Relaxed structures from a DFT study of the reaction O-H* + O-Ti(C5Me5)(OMe)2* → (O)2Ti(C5Me5)(OMe)* + MeOH (later ligand exchange; following O-H* + Ti(C5Me5)(OMe)3 → O-Ti(C5Me5)(OMe)2* + MeOH; the grafted Ti is bonded to one O of the surface) on hydroxylated anatase TiO2(001), with 4.7 terminal OH per nm²

They can include metastable forms and reference structures, such as a clean host or a free molecule. Learned potentials proposed many of the starting structures, and made any amorphous part.

A slab (C12H32O80Ti37), relaxed in r2SCAN+rVV10 with the first 63 atoms held:
161
Lattice="11.3252 0 0 0 11.3252 0 0 0 30" pbc="T T F"
H 8.209 0.358 6
H 1.219 0.565 6.51
H 5.074 3.08 6.616
O 7.602 0.597 6.709
H 11.316 2.146 6.725
O 0.296 0.587 6.818
O 3.492 0.589 6.821
H 3.692 1.567 6.768
H 7.426 2.144 6.76
O 11.254 3.138 6.787
O 4.137 3.077 6.883
O 7.269 3.125 6.881
O 0.017 5.879 7.621
O 3.733 5.895 7.627
O 7.56 5.909 7.598
O 11.28 9.149 7.622
O 3.805 9.166 7.598
O 7.571 9.197 7.658
Ti 11.31 4.165 8.206
Ti 3.755 10.856 8.22
Ti 7.536 10.867 8.233
Ti 3.772 4.221 8.28
Ti 7.527 4.213 8.252
Ti 11.322 10.812 8.269
Ti -0.001 7.499 8.414
Ti 3.772 7.538 8.405
Ti 7.549 7.511 8.417
O 5.666 11.151 8.643
O 1.909 3.917 8.657
O 9.411 4.004 8.693
O 9.453 11.131 8.65
O 5.644 4.198 8.778
O 5.663 7.532 8.775
O 9.434 7.519 8.785
O 1.884 7.566 8.78
O 1.871 10.9 8.752
O 3.765 3.738 10.233
O 7.541 3.722 10.218
O 11.323 3.737 10.187
O 7.551 11.246 10.197
O 11.315 11.25 10.237
O 3.781 11.277 10.204
O 3.774 7.502 10.328
O 7.546 7.479 10.333
O 11.324 7.494 10.337
Ti 1.874 3.714 10.639
Ti 9.431 3.734 10.633
Ti 5.655 11.305 10.639
Ti 9.438 11.298 10.65
Ti 5.659 3.75 10.664
Ti 1.887 7.501 10.727
Ti 5.658 7.518 10.728
Ti 9.437 7.509 10.728
Ti 1.89 11.271 10.658
O 1.876 1.839 11.058
O 5.665 1.846 11.059
O 9.434 1.844 11.06
O 1.883 5.615 11.093
O 5.657 5.631 11.125
O 9.435 5.617 11.103
O 1.894 9.389 11.119
O 5.66 9.404 11.093
O 9.427 9.398 11.096
O 5.642 11.296 12.623
O 9.425 11.287 12.616
O 1.884 3.728 12.674
O 5.665 3.729 12.692
O 9.416 3.725 12.683
O 1.88 7.514 12.662
O 5.676 7.515 12.701
O 9.427 7.504 12.695
O 1.89 11.292 12.652
Ti 1.885 9.416 13.036
Ti 5.658 9.416 13.03
Ti 9.427 9.407 13.027
Ti 5.643 1.842 13.107
Ti 9.418 1.841 13.085
Ti 1.879 1.859 13.101
Ti 1.888 5.615 13.089
Ti 5.685 5.592 13.129
Ti 9.43 5.584 13.131
O 3.771 9.409 13.428
O 7.545 9.442 13.423
O 11.319 9.417 13.422
O 3.753 1.841 13.545
O 7.534 1.834 13.528
O 11.31 1.827 13.509
O 3.795 5.624 13.536
O 11.322 5.596 13.543
O 7.548 5.624 13.599
O 9.428 1.488 15.001
O 5.649 1.554 15.035
O 1.902 6.1 14.956
O 1.883 9.386 14.988
O 5.661 9.428 14.977
O 9.43 9.418 14.978
O 1.843 1.655 15.068
O 9.459 5.799 15.11
O 5.651 5.755 15.16
Ti 3.772 9.411 15.349
Ti 7.546 9.417 15.346
Ti 11.321 9.406 15.338
Ti 3.758 1.405 15.53
Ti 7.533 1.389 15.496
Ti 11.298 1.392 15.473
Ti 0.026 6.087 15.5
Ti 3.771 6.095 15.477
Ti 7.564 6.045 15.604
O 3.822 7.766 16.14
O 7.542 7.756 16.129
O 11.299 7.777 16.131
O 0.001 11.048 16.138
O 3.743 11.031 16.155
O 7.54 11.025 16.173
O 3.773 2.444 16.944
O 7.628 2.502 16.862
O 11.076 2.559 16.873
H 0.212 4.046 16.921
O 0.437 5.023 16.883
O 3.307 4.973 16.865
H 3.639 3.433 16.977
H 7.591 3.487 16.96
H 2.335 4.979 17.024
O 7.671 5.11 17.132
H 10.229 2.685 17.34
H 5.434 3.968 18.134
H 5.958 7.48 18.104
H 4.77 6.198 18.353
O 9.665 6.713 18.642
H 10.07 8.724 18.565
H 0.152 7.647 18.651
Ti 8.52 5.355 18.835
O 9.681 3.923 18.925
C 5.463 6.865 18.861
C 10.457 7.802 19.011
H 6.021 2.694 19.186
C 5.6 3.698 19.175
H 0.154 3.003 19.284
H 4.872 7.544 19.483
H 4.617 3.657 19.655
C 10.856 3.801 19.695
H 0.108 4.733 19.674
C 6.431 6.099 19.696
H 7.734 8.651 19.711
C 6.489 4.684 19.85
H 10.475 7.923 20.099
H 8.169 2.371 20.388
C 7.443 6.67 20.501
H 10.616 3.552 20.734
C 7.658 8.136 20.671
C 7.529 4.384 20.77
C 7.877 3.007 21.226
C 8.136 5.612 21.16
H 8.558 8.352 21.245
H 6.812 8.58 21.205
H 7.017 2.54 21.713
H 10.122 6.29 21.69
H 8.698 3.011 21.941
C 9.254 5.799 22.136
H 9.592 4.847 22.542
H 8.932 6.42 22.977

A slab (C12H32O80Ti37), relaxed in r2SCAN+rVV10 with the first 63 atoms held:
161
Lattice="11.3252 0 0 0 11.3252 0 0 0 30" pbc="T T F"
H 8.209 0.358 6
H 1.219 0.565 6.51
H 5.074 3.08 6.616
O 7.602 0.597 6.709
H 11.316 2.146 6.725
O 0.296 0.587 6.818
O 3.492 0.589 6.821
H 3.692 1.567 6.768
H 7.426 2.144 6.76
O 11.254 3.138 6.787
O 4.137 3.077 6.883
O 7.269 3.125 6.881
O 0.017 5.879 7.621
O 3.733 5.895 7.627
O 7.56 5.909 7.598
O 11.28 9.149 7.622
O 3.805 9.166 7.598
O 7.571 9.197 7.658
Ti 11.31 4.165 8.206
Ti 3.755 10.856 8.22
Ti 7.536 10.867 8.233
Ti 3.772 4.221 8.28
Ti 7.527 4.213 8.252
Ti 11.322 10.812 8.269
Ti -0.001 7.499 8.414
Ti 3.772 7.538 8.405
Ti 7.549 7.511 8.417
O 5.666 11.151 8.643
O 1.909 3.917 8.657
O 9.411 4.004 8.693
O 9.453 11.131 8.65
O 5.644 4.198 8.778
O 5.663 7.532 8.775
O 9.434 7.519 8.785
O 1.884 7.566 8.78
O 1.871 10.9 8.752
O 3.765 3.738 10.233
O 7.541 3.722 10.218
O 11.323 3.737 10.187
O 7.551 11.246 10.197
O 11.315 11.25 10.237
O 3.781 11.277 10.204
O 3.774 7.502 10.328
O 7.546 7.479 10.333
O 11.324 7.494 10.337
Ti 1.874 3.714 10.639
Ti 9.431 3.734 10.633
Ti 5.655 11.305 10.639
Ti 9.438 11.298 10.65
Ti 5.659 3.75 10.664
Ti 1.887 7.501 10.727
Ti 5.658 7.518 10.728
Ti 9.437 7.509 10.728
Ti 1.89 11.271 10.658
O 1.876 1.839 11.058
O 5.665 1.846 11.059
O 9.434 1.844 11.06
O 1.883 5.615 11.093
O 5.657 5.631 11.125
O 9.435 5.617 11.103
O 1.894 9.389 11.119
O 5.66 9.404 11.093
O 9.427 9.398 11.096
O 5.641 11.295 12.622
O 9.426 11.287 12.616
O 1.882 3.728 12.675
O 5.665 3.729 12.692
O 9.418 3.724 12.684
O 1.88 7.514 12.662
O 5.676 7.516 12.701
O 9.426 7.505 12.696
O 1.89 11.292 12.653
Ti 1.887 9.416 13.036
Ti 5.658 9.415 13.03
Ti 9.428 9.407 13.027
Ti 5.64 1.841 13.105
Ti 9.416 1.841 13.086
Ti 1.878 1.86 13.102
Ti 1.886 5.615 13.089
Ti 5.685 5.591 13.128
Ti 9.43 5.583 13.13
O 3.772 9.408 13.428
O 7.545 9.444 13.424
O 11.319 9.415 13.422
O 3.752 1.841 13.546
O 7.534 1.834 13.527
O 11.311 1.824 13.512
O 3.794 5.624 13.534
O 11.321 5.596 13.544
O 7.549 5.623 13.598
O 5.65 1.547 15.031
O 9.428 1.489 15.002
O 1.901 6.101 14.956
O 1.883 9.387 14.987
O 5.661 9.43 14.978
O 9.43 9.42 14.978
O 1.845 1.663 15.074
O 9.459 5.798 15.112
O 5.651 5.761 15.155
Ti 7.546 9.42 15.346
Ti 11.32 9.405 15.337
Ti 3.771 9.412 15.35
Ti 3.76 1.405 15.532
Ti 7.533 1.389 15.495
Ti 11.3 1.392 15.474
Ti 0.025 6.085 15.501
Ti 3.77 6.096 15.472
Ti 7.563 6.049 15.602
O 3.819 7.766 16.139
O 7.544 7.759 16.129
O 11.299 7.776 16.132
O 0.004 11.049 16.136
O 3.741 11.032 16.157
O 7.54 11.026 16.177
O 3.796 2.443 16.949
O 7.616 2.508 16.857
O 11.066 2.556 16.877
H 0.209 4.039 16.92
O 0.441 5.014 16.878
O 3.314 4.964 16.857
H 3.656 3.431 16.971
H 7.573 3.492 16.961
H 2.342 4.965 17.017
O 7.661 5.116 17.131
H 10.211 2.68 17.327
H 5.926 7.482 18.052
H 5.308 3.969 18.346
H 4.801 6.143 18.3
O 9.723 6.683 18.605
H 10.194 8.681 18.584
H 0.237 7.558 18.696
Ti 8.526 5.372 18.822
C 5.452 6.85 18.808
O 9.638 3.905 18.938
C 10.535 7.738 19.024
H 6.177 2.74 19.245
H 0.047 2.886 19.35
C 5.657 3.694 19.339
H 4.816 7.504 19.414
H 7.768 8.69 19.439
H 0.138 4.644 19.571
C 10.82 3.764 19.694
C 6.446 6.15 19.667
C 6.531 4.752 19.92
H 4.77 3.529 19.959
H 10.519 7.834 20.114
C 7.464 6.795 20.411
C 7.653 8.275 20.443
H 8.298 2.521 20.625
H 10.592 3.634 20.757
C 7.591 4.538 20.841
H 6.776 8.756 20.886
H 8.524 8.569 21.026
C 8.184 5.799 21.135
C 7.957 3.206 21.405
H 10.305 5.942 21.586
H 7.089 2.75 21.888
C 9.328 6.044 22.067
H 8.748 3.287 22.15
H 9.278 7.049 22.489
H 9.308 5.338 22.899

A slab (C12H32O80Ti37), relaxed in r2SCAN+rVV10 with the first 63 atoms held:
161
Lattice="11.3252 0 0 0 11.3252 0 0 0 30" pbc="T T F"
H 8.209 0.358 6
H 1.219 0.565 6.51
H 5.074 3.08 6.616
O 7.602 0.597 6.709
H 11.316 2.146 6.725
O 0.296 0.587 6.818
O 3.492 0.589 6.821
H 3.692 1.567 6.768
H 7.426 2.144 6.76
O 11.254 3.138 6.787
O 4.137 3.077 6.883
O 7.269 3.125 6.881
O 0.017 5.879 7.621
O 3.733 5.895 7.627
O 7.56 5.909 7.598
O 11.28 9.149 7.622
O 3.805 9.166 7.598
O 7.571 9.197 7.658
Ti 11.31 4.165 8.206
Ti 3.755 10.856 8.22
Ti 7.536 10.867 8.233
Ti 3.772 4.221 8.28
Ti 7.527 4.213 8.252
Ti 11.322 10.812 8.269
Ti -0.001 7.499 8.414
Ti 3.772 7.538 8.405
Ti 7.549 7.511 8.417
O 5.666 11.151 8.643
O 1.909 3.917 8.657
O 9.411 4.004 8.693
O 9.453 11.131 8.65
O 5.644 4.198 8.778
O 5.663 7.532 8.775
O 9.434 7.519 8.785
O 1.884 7.566 8.78
O 1.871 10.9 8.752
O 3.765 3.738 10.233
O 7.541 3.722 10.218
O 11.323 3.737 10.187
O 7.551 11.246 10.197
O 11.315 11.25 10.237
O 3.781 11.277 10.204
O 3.774 7.502 10.328
O 7.546 7.479 10.333
O 11.324 7.494 10.337
Ti 1.874 3.714 10.639
Ti 9.431 3.734 10.633
Ti 5.655 11.305 10.639
Ti 9.438 11.298 10.65
Ti 5.659 3.75 10.664
Ti 1.887 7.501 10.727
Ti 5.658 7.518 10.728
Ti 9.437 7.509 10.728
Ti 1.89 11.271 10.658
O 1.876 1.839 11.058
O 5.665 1.846 11.059
O 9.434 1.844 11.06
O 1.883 5.615 11.093
O 5.657 5.631 11.125
O 9.435 5.617 11.103
O 1.894 9.389 11.119
O 5.66 9.404 11.093
O 9.427 9.398 11.096
O 5.651 11.283 12.595
O 9.455 11.301 12.642
O 1.862 3.721 12.674
O 5.665 3.722 12.696
O 9.438 3.726 12.681
O 1.881 7.507 12.677
O 5.66 7.518 12.696
O 9.418 7.512 12.683
O 1.878 11.294 12.657
Ti 1.879 9.411 13.037
Ti 5.66 9.407 13.027
Ti 9.432 9.418 13.028
Ti 5.66 1.825 13.072
Ti 1.876 1.856 13.116
Ti 9.462 1.87 13.111
Ti 1.868 5.604 13.101
Ti 5.656 5.589 13.124
Ti 9.416 5.605 13.122
O 3.77 9.413 13.425
O 7.546 9.427 13.421
O 11.32 9.383 13.425
O 7.57 1.823 13.514
O 3.77 1.854 13.524
O 3.762 5.619 13.533
O 11.309 5.613 13.545
O 11.324 1.829 13.581
O 7.528 5.617 13.568
O 5.675 1.339 14.932
O 1.878 5.966 15.021
O 1.88 9.407 14.988
O 5.66 9.44 14.977
O 9.435 9.413 14.976
O 1.908 1.665 15.092
O 9.427 1.718 15.13
O 5.622 5.813 15.103
O 9.425 5.904 15.055
Ti 3.773 9.409 15.339
Ti 7.546 9.409 15.345
Ti 11.32 9.392 15.346
Ti 3.801 1.39 15.484
Ti 7.543 1.385 15.455
Ti 3.751 6.086 15.488
Ti 11.308 6.081 15.509
Ti 0.013 1.43 15.595
Ti 7.538 6.077 15.552
O 3.78 7.764 16.129
O 7.524 7.787 16.146
O 3.752 11.034 16.143
O 7.592 11.049 16.145
O 11.318 11.052 16.139
O 11.309 7.782 16.163
O 4.223 2.494 16.831
O 7.067 2.548 16.802
H 3.974 3.465 16.899
O 3.519 4.942 16.911
O 0.075 4.982 16.888
H 6.093 2.553 16.953
H 0.039 3.997 16.978
H 7.427 4.078 16.99
O 7.568 5.065 16.989
O 0.124 2.364 17.122
H 2.659 4.824 17.352
H 9.628 0.053 17.992
H 8.582 1.458 18.228
H 9.19 3.633 18.345
O 2.183 0.781 18.604
H 2.612 10.098 18.566
C 9.177 0.707 18.742
H 4.003 11.191 18.708
Ti 0.98 2.084 18.82
O 2.099 3.543 18.96
C 2.968 11.028 19.02
H 8.486 0.091 19.327
H 3.903 4.464 19.293
H 0.087 10.097 19.304
C 9.486 3.83 19.374
H 10.017 4.782 19.378
C 10.192 1.34 19.627
H 3.885 2.719 19.607
C 3.302 3.643 19.69
C 10.322 2.726 19.926
H 8.567 3.957 19.954
H 2.936 10.924 20.109
C 11.321 10.475 20.325
C 11.181 0.635 20.353
H 3.098 3.847 20.747
H 0.818 4.877 20.741
H 10.432 10.006 20.757
C 0.055 2.871 20.862
H 0.859 10.126 20.888
C 0.602 1.582 21.116
C 0.471 4.159 21.488
H 2.645 1.781 21.813
H 10.953 4.614 22.015
H 1.911 0.213 22.125
C 1.709 1.282 22.075
H 1.272 4.01 22.212
H 1.442 1.61 23.083

A slab (C12H32O80Ti37), relaxed in r2SCAN+rVV10 with the first 63 atoms held:
161
Lattice="11.3252 0 0 0 11.3252 0 0 0 30" pbc="T T F"
H 8.209 0.358 6
H 1.219 0.565 6.51
H 5.074 3.08 6.616
O 7.602 0.597 6.709
H 11.316 2.146 6.725
O 0.296 0.587 6.818
O 3.492 0.589 6.821
H 3.692 1.567 6.768
H 7.426 2.144 6.76
O 11.254 3.138 6.788
O 4.137 3.077 6.883
O 7.269 3.125 6.881
O 0.017 5.879 7.621
O 3.733 5.895 7.627
O 7.56 5.909 7.598
O 11.28 9.149 7.622
O 3.805 9.166 7.598
O 7.571 9.197 7.658
Ti 11.31 4.165 8.206
Ti 3.755 10.856 8.22
Ti 7.536 10.867 8.233
Ti 3.772 4.221 8.28
Ti 7.527 4.213 8.252
Ti 11.322 10.812 8.269
Ti -0.001 7.499 8.414
Ti 3.772 7.538 8.405
Ti 7.549 7.511 8.417
O 9.453 11.131 8.65
O 5.666 11.151 8.643
O 1.91 3.917 8.657
O 9.411 4.004 8.693
O 5.644 4.198 8.778
O 5.663 7.532 8.775
O 9.434 7.519 8.785
O 1.884 7.566 8.78
O 1.871 10.9 8.752
O 3.765 3.738 10.233
O 7.541 3.722 10.218
O 11.323 3.737 10.187
O 7.551 11.246 10.197
O 11.315 11.25 10.237
O 3.781 11.277 10.204
O 3.774 7.502 10.328
O 7.546 7.479 10.333
O 11.324 7.494 10.337
Ti 1.874 3.714 10.639
Ti 9.431 3.734 10.633
Ti 5.655 11.305 10.639
Ti 9.438 11.298 10.65
Ti 5.659 3.75 10.664
Ti 1.887 7.501 10.727
Ti 5.658 7.518 10.728
Ti 9.437 7.51 10.728
Ti 1.89 11.271 10.658
O 1.876 1.839 11.058
O 5.665 1.846 11.06
O 9.434 1.844 11.06
O 1.883 5.615 11.093
O 5.657 5.632 11.125
O 9.435 5.617 11.103
O 1.894 9.389 11.119
O 5.66 9.404 11.093
O 9.427 9.398 11.096
O 5.642 11.295 12.623
O 9.426 11.286 12.616
O 1.883 3.728 12.674
O 5.665 3.729 12.692
O 9.417 3.724 12.683
O 1.88 7.514 12.662
O 5.677 7.515 12.701
O 9.428 7.505 12.696
O 1.89 11.292 12.653
Ti 1.887 9.416 13.036
Ti 5.659 9.416 13.03
Ti 9.429 9.407 13.028
Ti 5.639 1.841 13.107
Ti 9.415 1.841 13.085
Ti 1.876 1.859 13.102
Ti 1.888 5.615 13.088
Ti 5.686 5.592 13.129
Ti 9.431 5.584 13.131
O 3.772 9.408 13.428
O 7.545 9.443 13.424
O 11.32 9.416 13.422
O 3.754 1.84 13.545
O 7.535 1.832 13.527
O 11.311 1.827 13.511
O 3.795 5.624 13.535
O 11.321 5.595 13.543
O 7.549 5.624 13.599
O 9.429 1.489 15.001
O 5.65 1.555 15.034
O 1.902 6.101 14.955
O 1.884 9.388 14.988
O 5.661 9.429 14.978
O 9.431 9.42 14.978
O 1.845 1.658 15.071
O 9.459 5.801 15.111
O 5.651 5.759 15.157
Ti 7.545 9.419 15.345
Ti 11.321 9.407 15.337
Ti 3.772 9.411 15.35
Ti 3.759 1.405 15.531
Ti 7.534 1.39 15.496
Ti 11.299 1.393 15.475
Ti 0.026 6.087 15.5
Ti 3.771 6.096 15.474
Ti 7.564 6.048 15.603
O 3.821 7.766 16.14
O 7.543 7.759 16.13
O 11.3 7.777 16.13
O 0.003 11.05 16.137
O 3.743 11.031 16.156
O 7.541 11.027 16.173
O 3.781 2.442 16.947
O 7.626 2.505 16.86
O 11.075 2.557 16.878
H 0.212 4.044 16.921
O 0.438 5.02 16.881
O 3.311 4.967 16.86
H 3.644 3.43 16.976
H 7.585 3.489 16.96
H 2.34 4.972 17.02
O 7.665 5.113 17.131
H 10.23 2.687 17.347
H 5.929 7.455 18.093
H 5.408 3.94 18.195
H 4.767 6.151 18.345
H 10.039 8.73 18.514
O 9.671 6.714 18.634
H 0.138 7.683 18.667
Ti 8.517 5.363 18.83
O 9.672 3.925 18.918
C 5.445 6.834 18.851
C 10.431 7.827 18.995
H 6.085 2.682 19.21
C 5.628 3.671 19.226
H 0.135 2.999 19.317
H 4.839 7.504 19.468
H 0.106 4.745 19.636
H 4.668 3.589 19.747
C 10.845 3.821 19.694
C 6.427 6.095 19.692
H 7.723 8.665 19.655
C 6.508 4.684 19.873
H 10.417 7.978 20.078
H 8.299 2.427 20.467
C 7.436 6.695 20.481
C 7.624 8.168 20.623
H 10.601 3.618 20.742
C 7.557 4.417 20.793
H 6.755 8.61 21.119
C 8.149 5.661 21.156
H 8.502 8.412 21.22
C 7.921 3.054 21.278
H 10.155 6.316 21.641
H 7.044 2.556 21.699
H 8.684 3.091 22.055
C 9.273 5.879 22.117
H 9.586 4.946 22.582
H 8.97 6.561 22.916

A slab (C11H28O79Ti37), relaxed in r2SCAN+rVV10 with the first 63 atoms held:
155
Lattice="11.3252 0 0 0 11.3252 0 0 0 30" pbc="T T F"
H 8.209 0.358 6
H 1.219 0.565 6.51
H 5.074 3.08 6.616
O 7.602 0.597 6.709
H 11.316 2.146 6.725
O 0.296 0.587 6.818
O 3.492 0.589 6.821
H 3.692 1.567 6.768
H 7.426 2.144 6.76
O 11.254 3.138 6.788
O 4.137 3.077 6.883
O 7.269 3.125 6.881
O 0.017 5.879 7.621
O 3.733 5.895 7.627
O 7.56 5.909 7.598
O 11.28 9.149 7.622
O 3.805 9.166 7.598
O 7.571 9.197 7.658
Ti 11.31 4.165 8.206
Ti 3.755 10.856 8.22
Ti 7.536 10.867 8.233
Ti 3.772 4.221 8.28
Ti 7.527 4.213 8.252
Ti 11.322 10.812 8.269
Ti -0.001 7.499 8.414
Ti 3.772 7.538 8.405
Ti 7.549 7.511 8.417
O 9.453 11.131 8.65
O 5.666 11.151 8.643
O 1.91 3.917 8.657
O 9.411 4.004 8.693
O 5.644 4.198 8.778
O 5.663 7.532 8.775
O 9.434 7.519 8.785
O 1.884 7.566 8.78
O 1.871 10.9 8.752
O 3.765 3.738 10.233
O 7.541 3.722 10.218
O 11.323 3.737 10.187
O 7.551 11.246 10.197
O 11.315 11.25 10.237
O 3.781 11.277 10.204
O 3.774 7.502 10.328
O 7.546 7.479 10.333
O 11.324 7.494 10.337
Ti 1.874 3.714 10.639
Ti 9.431 3.734 10.633
Ti 5.655 11.305 10.639
Ti 9.438 11.298 10.65
Ti 5.659 3.75 10.664
Ti 1.887 7.501 10.727
Ti 5.658 7.518 10.728
Ti 9.437 7.51 10.728
Ti 1.89 11.271 10.658
O 1.876 1.839 11.058
O 5.665 1.846 11.06
O 9.434 1.844 11.06
O 1.883 5.615 11.093
O 5.657 5.632 11.125
O 9.435 5.617 11.103
O 1.894 9.389 11.119
O 5.66 9.404 11.093
O 9.427 9.398 11.096
O 1.902 11.291 12.645
O 5.65 11.284 12.593
O 9.433 11.3 12.634
O 1.882 3.724 12.67
O 5.648 3.729 12.693
O 9.443 3.729 12.683
O 1.872 7.498 12.7
O 5.672 7.515 12.705
O 9.429 7.522 12.674
Ti 1.889 9.406 13.037
Ti 5.657 9.41 13.027
Ti 9.433 9.419 13.028
Ti 5.655 1.83 13.06
Ti 1.895 1.851 13.089
Ti 9.439 1.869 13.096
Ti 1.877 5.593 13.136
Ti 5.653 5.591 13.145
Ti 9.434 5.615 13.115
O 3.774 9.4 13.426
O 7.547 9.449 13.427
O 11.321 9.44 13.422
O 0.006 1.822 13.538
O 3.776 1.842 13.497
O 7.546 1.846 13.503
O 3.767 5.633 13.593
O 7.54 5.604 13.57
O 11.318 5.606 13.559
O 5.652 1.347 14.939
O 9.432 6.035 15.014
O 1.888 9.449 14.98
O 9.435 9.39 14.986
O 5.655 9.485 14.977
O 1.927 1.629 15.055
O 9.417 1.662 15.056
O 1.854 5.787 15.111
O 5.671 5.755 15.137
Ti 3.774 9.406 15.349
Ti 7.542 9.441 15.343
Ti 0.003 9.45 15.337
Ti 3.791 1.367 15.46
Ti 7.53 1.41 15.45
Ti 0.007 1.455 15.497
Ti 7.544 6.08 15.544
Ti 11.313 6.103 15.547
Ti 3.76 6.043 15.584
O 0.07 7.801 16.113
O 3.779 7.765 16.126
O 7.45 7.783 16.099
O 11.308 11.083 16.144
O 3.739 11.039 16.165
O 7.598 11.066 16.168
O 7.187 2.605 16.742
O 4.193 2.546 16.813
O 0.06 2.584 16.844
H 7.483 3.548 16.879
H 11.286 3.569 16.942
H 5.158 2.614 16.96
O 7.932 5.073 17.018
O 10.946 5.126 17.039
H 3.771 4.094 17.08
O 3.708 5.085 17.072
H 9.577 9.213 17.691
Ti 9.426 5.464 18.142
O 9.39 7.233 18.148
H 8.694 1.803 18.35
C 9.241 8.568 18.511
H 8.191 8.794 18.719
H 10.382 1.662 18.829
C 9.404 2.008 19.151
H 6.765 2.846 19.215
H 0.801 2.905 19.171
H 6.248 4.528 19.163
H 1.279 4.594 19.226
H 9.843 8.803 19.394
C 9.425 3.451 19.534
C 0.682 3.83 19.73
C 6.849 3.806 19.721
C 8.275 4.234 19.835
C 10.575 4.232 19.841
H 9.095 1.413 20.017
H 0.408 6.892 20.041
H 7.008 6.772 20.099
C 8.71 5.482 20.36
C 10.133 5.482 20.362
H 1.113 3.686 20.726
H 6.4 3.708 20.714
C 7.793 6.562 20.83
C 11.048 6.566 20.828
H 8.325 7.491 21.027
H 10.496 7.437 21.177
H 0.339 6.211 21.658
H 7.293 6.262 21.756

A slab (C11H28O79Ti37), relaxed in r2SCAN+rVV10 with the first 63 atoms held:
155
Lattice="11.3252 0 0 0 11.3252 0 0 0 30" pbc="T T F"
H 8.209 0.358 6
H 1.219 0.565 6.51
H 5.074 3.08 6.616
O 7.602 0.597 6.709
H 11.316 2.146 6.725
O 0.296 0.587 6.818
O 3.492 0.589 6.821
H 3.692 1.567 6.768
H 7.426 2.144 6.76
O 11.254 3.138 6.788
O 4.137 3.077 6.883
O 7.269 3.125 6.881
O 0.017 5.879 7.621
O 3.733 5.895 7.627
O 7.56 5.909 7.598
O 11.28 9.149 7.622
O 3.805 9.166 7.598
O 7.571 9.197 7.658
Ti 11.31 4.165 8.206
Ti 3.755 10.856 8.22
Ti 7.536 10.867 8.233
Ti 3.772 4.221 8.28
Ti 7.527 4.213 8.252
Ti 11.322 10.812 8.269
Ti -0.001 7.499 8.414
Ti 3.772 7.538 8.405
Ti 7.549 7.511 8.417
O 9.453 11.131 8.65
O 5.666 11.151 8.643
O 1.91 3.917 8.657
O 9.411 4.004 8.693
O 5.644 4.198 8.778
O 5.663 7.532 8.775
O 9.434 7.519 8.785
O 1.884 7.566 8.78
O 1.871 10.9 8.752
O 3.765 3.738 10.233
O 7.541 3.722 10.218
O 11.323 3.737 10.187
O 7.551 11.246 10.197
O 11.315 11.25 10.237
O 3.781 11.277 10.204
O 3.774 7.502 10.328
O 7.546 7.479 10.333
O 11.324 7.494 10.337
Ti 1.874 3.714 10.639
Ti 9.431 3.734 10.633
Ti 5.655 11.305 10.639
Ti 9.438 11.298 10.65
Ti 5.659 3.75 10.664
Ti 1.887 7.501 10.727
Ti 5.658 7.518 10.728
Ti 9.437 7.51 10.728
Ti 1.89 11.271 10.658
O 1.876 1.839 11.058
O 5.665 1.846 11.06
O 9.434 1.844 11.06
O 1.883 5.615 11.093
O 5.657 5.632 11.125
O 9.435 5.617 11.103
O 1.894 9.389 11.119
O 5.66 9.404 11.093
O 9.427 9.398 11.096
O 1.899 11.291 12.644
O 5.648 11.284 12.594
O 9.431 11.3 12.634
O 1.88 3.724 12.67
O 5.648 3.729 12.693
O 9.441 3.73 12.683
O 1.872 7.498 12.7
O 5.671 7.516 12.705
O 9.427 7.522 12.673
Ti 1.886 9.406 13.037
Ti 5.654 9.41 13.027
Ti 9.43 9.419 13.028
Ti 5.653 1.831 13.061
Ti 1.892 1.851 13.09
Ti 9.438 1.869 13.097
Ti 1.879 5.592 13.134
Ti 5.653 5.591 13.145
Ti 9.432 5.615 13.115
O 3.772 9.402 13.426
O 7.544 9.449 13.427
O 11.318 9.439 13.422
O 0.004 1.822 13.538
O 3.774 1.842 13.497
O 7.545 1.847 13.505
O 3.768 5.634 13.592
O 7.539 5.605 13.572
O 11.318 5.607 13.556
O 5.65 1.348 14.94
O 9.433 6.032 15.014
O 9.432 9.386 14.986
O 1.885 9.452 14.979
O 5.652 9.482 14.977
O 1.924 1.627 15.055
O 9.416 1.663 15.057
O 1.855 5.779 15.109
O 5.67 5.754 15.139
Ti 3.771 9.408 15.349
Ti 7.538 9.439 15.341
Ti 11.324 9.447 15.336
Ti 0.005 1.45 15.5
Ti 3.789 1.369 15.46
Ti 7.529 1.411 15.451
Ti 7.545 6.079 15.546
Ti 11.315 6.098 15.542
Ti 3.76 6.043 15.586
O 0.078 7.795 16.107
O 3.773 7.765 16.123
O 7.453 7.781 16.1
O 11.305 11.079 16.146
O 3.738 11.04 16.166
O 7.597 11.064 16.163
O 7.184 2.606 16.743
O 4.189 2.552 16.808
O 0.057 2.57 16.854
H 7.482 3.549 16.881
H 11.287 3.557 16.945
H 5.155 2.621 16.955
O 7.936 5.076 17.022
O 10.953 5.114 17.031
H 3.764 4.103 17.087
O 3.699 5.093 17.08
H 9.255 9.214 17.69
Ti 9.44 5.461 18.138
O 9.432 7.231 18.142
H 8.693 1.814 18.348
C 9.594 8.565 18.504
H 10.649 8.782 18.7
H 10.371 1.637 18.847
H 1.288 4.488 19.076
C 9.397 2.006 19.157
H 6.773 2.893 19.224
H 6.268 4.58 19.249
H 0.802 2.811 19.251
H 9.005 8.802 19.395
C 9.447 3.45 19.535
C 0.711 3.798 19.697
C 6.879 3.834 19.762
C 10.61 4.218 19.822
C 8.31 4.247 19.851
H 9.063 1.422 20.021
H 0.582 6.738 20.038
H 7.166 6.906 20.084
C 10.191 5.477 20.341
C 8.768 5.49 20.368
H 1.186 3.777 20.683
H 6.458 3.701 20.763
C 11.127 6.552 20.782
C 7.87 6.58 20.853
H 10.61 7.492 20.969
H 8.434 7.45 21.186
H 7.276 6.229 21.702
H 0.309 6.261 21.707
